crystal; space group; system; functional; computed minimum direct band gap [eV]
Hf3TiO8; Immm; +3% uniaxial strain along [100]; revPBE; 2.521
tetragonal Mg2ZrSnO6; I4/m, No. 87; -; PBE0@PBE; 4.522